Calculated properties

wurtzite AlN in P63mc, Sc on Al's site next to a vacancy of N, charge +2, spin 1/2, about Cs symmetry, nucleus: N with 4 Al at 1.84 to 1.92 Å, 3.65 Å from the atom with the most spin, mean of 2 alike; PBEsol on HSE06 geometries; isotropic ¹⁴N hyperfine coupling a 6.15 MHz; axial ¹⁴N hyperfine coupling b (A∥ = a + 2b) 2.01 MHz; quadrupole coupling eQVzz/h of ¹⁴N 0.47 MHz; net spin on the atom (in its Voronoi cell) 0.040 electrons